Compound & Symmetry & Functional & Remark & E$_{form}$ [eV per atom] \\
\hline
Ca$_{2}$LaZn$_{2}$Ga$_{2}$ & R$\bar{3}$m & r2SCAN+D3(BJ) & doubtful: it includes the strain energy of another functional's geometry & -0.47 \\
ordered CaS$_{0.8}$Se$_{0.2}$ & C2/m & MS1 & doubtful: it includes the strain energy of another functional's geometry & -2.27 \\